DFT results

| Compound | Case | Functional | Remark | Reactive adsorption energy from the gas (negative if exothermic) [eV] |
|---|---|---|---|---|
| CF3 adsorbed on Si(100)-(2×1), with one OH and one H on each dimer, and every OH on the same side of the row | coverage 0.85 per nm², reacted: split into CF2 (on Si) and F (on Si), 1 C-F bond opened | r2SCAN+rVV10 | not checked against measurements; other products may be lower | -2.25 |